At the r2SCAN with independent particles and G0W0's gap level, Hf4Ca5Sr3O16 (C2) (gap: G0W0, wavelength: 589, thickness: 500) shows a spread of the onset of absorption between polarisations of 0.03 eV, an absorption coefficient at 589 nm of 0.00 per μm, an electronic permittivity by independent particles of 3.24 and a Abbe number of 50.3.
At the r2SCAN with independent particles and G0W0's gap level, Y2SrO4 (Fd-3m) (gap: G0W0, wavelength: 589, thickness: 500) shows a spread of the onset of absorption between polarisations of 0.00 eV, an absorption coefficient at 589 nm of 0.00 per μm, an electronic permittivity by independent particles of 3.23 and a Abbe number of 47.3.
According to r2SCAN with independent particles and G0W0's gap, C11H9O10 (P-3) (gap: G0W0, wavelength: 589, thickness: 500) has a spread of the onset of absorption between polarisations of 0.71 eV, an absorption coefficient at 589 nm of 0.00 per μm, an electronic permittivity by independent particles of 2.08 and a Abbe number of 91.7.
According to r2SCAN with independent particles and HSE06's gap, NbAlSr2O6 (Fm-3m) (gap: HSE06, wavelength: 589, thickness: 500) has a spread of the onset of absorption between polarisations of 0.00 eV, an absorption coefficient at 589 nm of 0.00 per μm, an electronic permittivity by independent particles of 4.16 and a Abbe number of 30.1.
At the r2SCAN with independent particles and HSE06's gap level, V4Lu3PbO16 (I-4) (gap: HSE06, wavelength: 589, thickness: 500) shows a spread of the onset of absorption between polarisations of 0.00 eV, an absorption coefficient at 589 nm of 0.00 per μm, a limiting solar efficiency of a film 500 nm thick of 8.6 % and an electronic permittivity by independent particles of 4.90.
At the r2SCAN with independent particles and HSE06's gap level, NaTeF5 (Cm) (gap: HSE06, wavelength: 589, thickness: 500) shows a spread of the onset of absorption between polarisations of 0.05 eV, an absorption coefficient at 589 nm of 0.00 per μm, an electronic permittivity by independent particles of 2.30 and a Abbe number of 48.8.
At the r2SCAN with independent particles and HSE06's gap level, Ca3BN3 (P4/mmm) (gap: HSE06, wavelength: 589, thickness: 500) shows a spread of the onset of absorption between polarisations of 0.36 eV, an absorption coefficient at 589 nm of 0.09 per μm, a limiting solar efficiency of a film 500 nm thick of 11.2 % and an electronic permittivity by independent particles of 4.85.
According to r2SCAN+U with independent particles and HSE06's gap, Ba2MnFeO6 (Amm2) (gap: HSE06, wavelength: 589, thickness: 500) has a spread of the onset of absorption between polarisations of 0.11 eV, an absorption coefficient at 589 nm of 5.09 per μm, a limiting solar efficiency of a film 500 nm thick of 27.9 % and an electronic permittivity by independent particles of 6.41.